Simulation summary

When Sc₃SnTe₂ (space group Immm, no. 71) is calculated with PBEsol, the volume is 24.5 Å³ per atom.

When θ-dinickel silicide (space group P6₃/mmc, no. 194) is calculated with PBEsol, the density is 7.583 g/cm³, the mean distance to the nearest neighbour is 2.308 Å, the lattice constant a is 3.869 Å, the lattice constant c is 4.915 Å and the mean distance from the Ni site to its 8 nearest neighbours is 2.467 Å. When Ni2Si (P63/mmc) is measured, the density is 7.91 g/cm³ (θ, hexagonal, high-temperature) and a = 3.797, c = 4.898 Å (NiAs type, high-temperature phase, above 1214 C).